Computed values

[PtCl4(OH)2]²⁻ in aqueous solution, octahedral, singlet; B3LYP-D4/C-PCM with no outer waters; max. harmonic vib. freq.: 3763 cm^-1
a-InGaZnO$_{4}$ at a low density of 4.75 g/cm³, O atom (neighbours Ga at 1.81 Å (which has 4 O), Zn at 1.86 Å (3 O), In at 2.44 Å (4 O); 3.69 Å from the defect) at an O vacancy holding one H (charge -1; as H on metal; the missing O was bonded to 2 In and 1 Ga; nearest metals Ga at 1.7 Å, In at 2.6 Å, Ga at 3.2 Å, Zn at 3.3 Å and In at 3.5 Å); HSE06 ΔSCF on r2SCAN geometries (remark: not checked against measurements; a learned potential made the glass; it may ionize in a larger cell; metals trap two of the electrons, and in HSE06 such forms are almost never as stable as charge +1; without the cell's charged background, about 0.2 eV higher per unit of positive charge); E$_{B}$(O 1s) − ⟨E$_{B}$(O 1s, defect-free film)⟩: -1.00 eV
interstitial H near SiO$_{2}$ on the (0001) and (000-1) faces of 4H-SiC, 1.5 Å into the amorphous SiO2 from interface 2, the C face, (000-1), of 4H-SiC against SiO2, bonded to 2 O at charge +1, bonded to 1 O at charge -1; HISS (remark: one site in one model; a metastable level in HSE06; the H stays a proton, with its electrons on the stack's own atoms; the same calculation in HSE06 missed its lab check); Fermi level above the 4H-SiC VBM at which charge states +1 and 0 have equal formation energy: 2.38 eV
TiN in Fm-3m, Si on Ti's site, rich limits set by the pure elements or spontaneous vacancies, ignoring other compounds; PBEsol on r2SCAN geometries (remark: not checked against measurements); Si impurity formation energy in the Ti-rich limit, referenced to bulk Si: 2.38 eV; Si impurity formation energy in the N-rich limit, referenced to bulk Si: -0.16 eV
gas-phase reaction NbMe5 → NbMe4 + Me; a collision-limit estimate on ωB97M-V//PBE0-D3(BJ) (remark: not checked against measurements); upper limit of log10 k∞ (k∞ in s⁻¹) at 200 °C: -1.8; upper limit of log10 k∞ (k∞ in s⁻¹) at 300 °C: 1.8; upper limit of log10 k∞ (k∞ in s⁻¹) at 400 °C: 4.3
reaction RuO(cymene)* → Ru(cymene)* + O* on Ru(10-15), cymene: p-cymene; harmonic transition-state theory on optB88-vdW//rev-vdW-DF2 (remark: the same calculation in rev-vdW-DF2 missed its lab check on barriers; a bond is so stretched that an adsorbate may be little more than its pieces; the barrier may be far too high, as the path may not begin at the reactant's lowest pose); log₁₀ of the forward rate constant k$_{f}$ (s⁻¹) at 200 °C: 8.3; log₁₀ of the forward rate constant k$_{f}$ (s⁻¹) at 300 °C: 9.1; log₁₀ of the forward rate constant k$_{f}$ (s⁻¹) at 400 °C: 9.7
gas-phase reaction TiF(OH)3 → Ti(OH)3 + F; CCSD(T)//PBE0-D3(BJ); bond dissociation enthalpy at 298 K: 560.3 kJ/mol
bare Cu(111), reaction Hf(NMe2)4 → C8H23HfN4* + H* (by C-H scission; Hf(NMe2)4 = tetrakis(dimethylamido)hafnium) at a full inhibitor layer of hexafluoroacetylacetone (enol) (bound by Hhfac → C5HO2F6* + ½ H2; 2.7 per nm²), 1.48 nm² cell, gas at 10 Pa; transition-state theory on optB88-vdW//r2SCAN+rVV10 (remark: not checked against measurements; assumes that the H is carried off; the inhibitors move aside, over an unknown barrier; with estimated vibrations); base-10 logarithm of the per-site net rate in s⁻¹ at 150 °C, assuming no competing reactions: -7.5; base-10 logarithm of the per-site net rate in s⁻¹ at 250 °C, assuming no competing reactions: -7.1; base-10 logarithm of the per-site net rate in s⁻¹ at 350 °C, assuming no competing reactions: -6.8
wurtzite AlN containing 25 at.% indium relative to total cations, stress-free, one quasi-random Al36In12N48 cell, single domain; DFT-r2SCAN (remark: the same calculation in r2SCAN+rVV10 missed its lab check); d33 piezoelectric coefficient: 5.2 pm/V; d31 piezoelectric coefficient: -2.3 pm/V; d15 piezoelectric coefficient: -3.6 pm/V; clamped-film piezoelectric coefficient d33,f along c: 3.79 pm/V
gaseous PBr2, name: phosphorus dibromide; ωB97M-V//ωB97X-D3(BJ); P(3p) character of the attached electron's orbital at the anion's equilibrium geometry: 82 %; Br(4p) character of the attached electron's orbital at the anion's equilibrium geometry: 16 %; r.m.s. radius of the attached electron's orbital in the geometry-optimised anion: 1.8 Å
MgO in Fm-3m, N on O's site, neutral, 1 unpaired electron, 1e20 defects/cm³; r2SCAN + T-matrix and Boltzmann transport (remark: this method missed its lab check; leaves out scattering by the defect's spin or reorientation; the change in the bonds probably reaches beyond the atoms calculated); lattice thermal conductivity suppression (1 − κ$_{L}$/κ$_{L}$,0) at 300 K: 18 %; extra thermal resistivity at T = 300 K: 4.0 m K/kW
the reaction SiBrN(CH3)2* → N(CH3)2* + SiBr* on Si-terminated Mo3Si(110); RPBE//rev-vdW-DF2; forward activation barrier from the adsorbed reactant: 0.67 eV
bare anatase TiO$_{2}$(101), reaction Ti* + 4 Hhfac(g) → Ti vacancy holding 4 H + Ti(hfac)4(g) at a top Ti atom (originally bonded to 5 O), 1.55 nm² cell; ωB97M-V//r2SCAN+rVV10 (remark: r2SCAN+rVV10 missed its lab check on which materials etch); energy change of the overall reaction per etched atom: -1.40 eV
wurtzite AlN co-doped with Ca (8.33% of cation sites) and Hf (8.33% of cation sites), (0001) film at -2% biaxial strain, one quasi-random Al40Ca4Hf4N48 cell, single domain; DFT-r2SCAN (remark: not checked against measurements); stiffness tensor element c$_{11}$: 355 GPa; stiffness tensor element c$_{12}$: 158 GPa; stiffness tensor element c$_{13}$: 120 GPa; stiffness tensor element c$_{33}$: 338 GPa; stiffness tensor element c$_{44}$: 91 GPa
indium monophosphide in No. 216, (110) antiphase boundary, after sliding sideways from the ideal structure, under 3% tensile strain along the plane's normal, counting the work against that constant stress; DFT-r2SCAN; normal displacement across the fault (positive for expansion): 0.02 Å
elemental silicon, complex of B at a substitutional site and Zn at a substitutional site ($\mathrm{B_{Si}}$–$\mathrm{Zn_{Si}}$), in its lowest form at each charge; DFT-HSE06 (remark: the spin is unsure); P$_{min}$ (q = 0), lowest principal value of the elastic dipole tensor P$_{ij}$ (P > 0 for expansion): -7.1 eV; intermediate eigenvalue of the elastic dipole tensor in charge state 0 (positive for lattice expansion): -5.7 eV; largest eigenvalue of the defect force-dipole tensor at charge 0 (positive when the defect expands the lattice): -0.5 eV